{"compound": "Ti(CH3)Cl* → TiCl* + CH3* on Al-terminated Al3Ti(110) with 5.7 Al(CH3) nm⁻² preadsorbed", "system": "in-plane cell area 1.4 nm²", "method": "optB88-vdW//rev-vdW-DF2", "remark": "the same calculation in rev-vdW-DF2 missed its lab check on clean surfaces' barriers; the layer has a lower arrangement that the search missed; the saddle has no imaginary mode on a rigid slab; the search may have missed a lower arrangement of the layer", "ETS − EIS, with the adsorbed reactant as initial state [eV]": 0.68, "coverage-induced shift of the transition-state energy from its clean-surface value, both relative to the gas phase [eV]": -0.14}
{"compound": "the reaction CH2C* → CHC* + H* on Ir(100)", "method": "optB88-vdW//rev-vdW-DF2", "remark": "the same calculation in rev-vdW-DF2 missed its lab check", "ETS − EIS, with the adsorbed reactant as initial state [eV]": 0.44}
{"compound": "scission of surface-bound CCHCHCHC into surface-bound CHCHC and CHC on Rh(211) predosed with O to 5.6 atoms/nm²", "system": "in-plane cell area 1.07 nm²", "method": "optB88-vdW//rev-vdW-DF2", "remark": "the same calculation in rev-vdW-DF2 missed its lab check on clean surfaces' barriers; the layer rearranges into a higher form than its reference, and a lower one may exist; the search may have missed a lower arrangement of the layer", "ETS − EIS, with the adsorbed reactant as initial state [eV]": 1.65, "reverse barrier height, Eb,rev, from products at infinite separation on the surface [eV]": 0.89, "coverage-induced shift of the transition-state energy from its clean-surface value, both relative to the gas phase [eV]": 1.02}
{"compound": "CH3CH(CH3)NC(CH2)NCH(CH2)CH2(ads) → CH3C(CH3)NC(CH2)NCH(CH2)CH2(ads) + H(ads) on NiSi(010) (Ni/Si termination, b < a < c)", "method": "r2SCAN+rVV10//rev-vdW-DF2", "remark": "the same calculation in rev-vdW-DF2 missed its lab check", "ETS − EIS, with the adsorbed reactant as initial state [eV]": 1.07}